| crystal | space group | functional | remark | potential of zero charge in RPBE [V] | double layer's capacitance in RPBE [μF/cm²] |
|---|---|---|---|---|---|
| vulcanite CuTe | Pmmn | RPBE | on (001) | -0.21 | 12.3 |